Crystal; Space group; System; Method; E_f [eV/atom]
MoWB8; Pmmn; 2/2 SL; PET-MAD-S 1.6 (machine-learned potential); -0.19
BaAl2Ga2; Fmmm; 3 + 3 superlattice; PET-OMAD-S (machine-learned potential); -0.34